crystal & space group & functional & result \\
\hline
Mg$_{3}$Ti$_{4}$(PO$_{4}$)$_{6}$ & P-1 & r2SCAN+U & Pugh's ratio B/G 1.88; v$_{l}$ 7.74 km s⁻¹; transverse speed of sound 4.32 km s⁻¹; average sound velocity 4.80 km s⁻¹; Debye temperature 637 K; minimal lattice thermal conductivity (k$_{min}$) 1.8 W/(m K) \\
La$_{2}$NCl$_{3}$ & Ibam & r2SCAN meta-GGA & elastic stiffness C44 3.0 GPa; elastic stiffness C55 7.9 GPa; elastic stiffness C66 28.4 GPa \\
La$_{2}$Ag$_{3}$InGa$_{4}$ & P-4m2 & r2SCAN meta-GGA & mean atomic volume 21.6 Å³ per atom \\
CrSiSe2F & P4/mmm & r2SCAN meta-GGA & unscreened free-electron (Drude) plasma energy 4.08 eV; unscreened plasma energy (minimum over polarisation directions) 2.66 eV; lowest volume plasmon energy E$_{p}$ 16.50 eV; plasmonic figure of merit −ε′/ε″ at 633 nm 0.29; solar energy absorption of an opaque layer 48 %; visible light transmittance of a 10 nm film 65 % \\
Re$_{2}$P$_{5}$ & P-1 & r2SCAN meta-GGA & mean Bader effective charge Q$_{B}$ of Re 0.57 e; mean Bader effective charge Q$_{B}$ of P -0.23 e \\
TlFeIrO$_{6}$ & P312 & r2SCAN+U shifted to the HSE06 gap & calculated absorption threshold measured from the band-gap energy 0.08 eV; direct absorption onset at α = 10 μm⁻¹ 1.37 eV; absorption coefficient at 589 nm from direct transitions 40 per μm; maximum theoretical PV efficiency for a 0.5-micrometer-thick absorber (direct absorption only) 29.2 % \\
C$_{9}$H$_{9}$N$_{5}$O$_{3}$ & Cc & r2SCAN meta-GGA & r2SCAN band gap before spin-orbit correction 2.45 eV \\
Gd$_{3}$Ir & Pnma & r2SCAN meta-GGA & magnetic moment per atom 5.75 μ_B/atom \\